DFT results

Task: estimate the r²SCAN result for cubic AlPd (space group P2_13).
Answer: imaginary part of the interband dielectric function at 3 eV 17 and imaginary part of the interband dielectric function at 5 eV 6.6